Formula	Space group	Theory	Remark	Formation energy referenced to the Pm-3m phases of La3GaBr3 and Bi3GaBr3 [meV/atom]
LaBi2GaBr3	P4/mmm	r2SCAN	doubtful: the cell and its end members may not have kept one structure	-23.94